Computed values

| Crystal | Space group | System | Method | Result |
|---|---|---|---|---|
| C2H6Zn | No. 14 | in the C2H6Cd lattice | HSE06+D3 | mean distance to the nearest neighbour 1.187 Å; mean distance from the Zn site to its 2 nearest neighbours 1.939 Å |
| W2RuCo2Si4 | No. 156 | - | OFR2 | volume 14.3 Å³/atom |
| K2HgSnS4 | No. 5 | - | MACE-MPA-0 (machine-learned potential) | shear modulus (Hill average) 8.37 GPa; Young's modulus (Hill average) 21.88 GPa; Poisson's ratio (Hill average) 0.307; longitudinal speed of sound in a polycrystal 2.836 km/s; transverse speed of sound in a polycrystal 1.497 km/s; elastic Debye temperature 161.8 K |
| Fe2Co2Al | No. 166 | - | HSE03 | density of states within about 0.2 eV of the Fermi level 0.297 states/eV per atom; spin polarisation near the Fermi level -22.95 %; largest spin moment on one atom 3.023 μB |